First-principles data

With r2SCAN meta-GGA, we obtain for Ga₆Re₅WSi₆ in Cmm2, orthorhombic a density of 11.45 g/cm³, an energy above competing phases of 31 meV/atom, a cohesive energy of 5.31 eV/atom and a states at Fermi level of 0.34 per eV per atom. Calculations on Ag₈Pt₄₂Ni₂₁Mg in P3m1, trigonal with r2SCAN meta-GGA yield a density of 16.50 g/cm³, an energy above competing phases of 18 meV/atom, a cohesive energy of 5.15 eV/atom and a states at Fermi level of 0.57 per eV per atom.